DFT results

formula	symmetry	case	theory	remark	top zone-centre optical mode [cm^-1]
TlY₃	Pm3̄m	+1.5% biaxial strain in (111), no Poisson relaxation	r²SCAN	without LO-TO splitting	164
Zn3Bi2	P-3m1	-	MACE-MPA-0 (machine-learned potential)	without LO-TO splitting	130
Zn₃Hg₃CdS₇	R3m	-	Stillinger-Weber (force field)	without LO-TO splitting	448
CBr4N2S3	Pna21	at 3 GPa	optB88-vdW	without LO-TO splitting	1298
Ga₄NbZr	P6/mmm	-	PBEsol	without LO-TO splitting	224
Bi₆Se₄S₂Te₃	P1̄	-	PET-MAD-S 1.6+D3(BJ) (machine-learned potential)	without LO-TO splitting	224
NiPSiO	Pmc21	-	PET-OMat-S (machine-learned potential)	doubtful: it relaxed to a cell whose proportions differ from the given one's by over 8%; without LO-TO splitting	995
TaScBa₂O₆	P4/mmm	-	MACE-MPA-0 (machine-learned potential)	without LO-TO splitting	732
MoV₈	I4/mmm	-	MACE-MPA-0 (machine-learned potential)	without LO-TO splitting	264
Ni₂Fe	Pnma	-	MACE-MPA-0 (machine-learned potential)	without LO-TO splitting	258
CuLaGe	P6̄m2	-	WC	without LO-TO splitting	228
AlMnLi₂O₄	Pmn2₁	-	PET-OMat-S (machine-learned potential)	without LO-TO splitting	741